Calculated properties

thermal atomic layer deposition of rhodium on Rh(111) from alternating pulses of Rh(hfac)(CO)$_{2}$ and N$_{2}$H$_{4}$, doses: 10 Pa for 2 s then 100 Pa for 10 s, with 5 s purges, hfac: hexafluoroacetylacetonate by a mean-field microkinetic model on RPBE//rev-vdW-DF2 (worse than guessing on published processes) (remark: this model missed its lab check; the model has no sink for the precursor's carbon, so any that stays limits growth; self-limited growth) → net Rh loading per cycle at T = 400 °C 0.46 atoms/nm²